[rev-vdW-DF2] H2NiO2 (space group P-3m1), -0.75% biaxial strain in the (0001) plane: strain along the (0001) plane normal = 0.673 %
[DFT (LDA)] trigonal Sn₄Ge₇Si (space group P3m1), -0.8% biaxial strain in the (0001) plane: strain along the (0001) plane normal = 0.365 %
[PBE+D3(BJ)] hexagonal SnMoS₄ (space group P-6m2), -1% biaxial strain in the (0001) plane: strain along the (0001) plane normal = 0.356 %
[DFT-PBEsol] Be (space group P63/mmc), +1.6% biaxial strain in the (0001) plane: strain along the (0001) plane normal = -0.096 %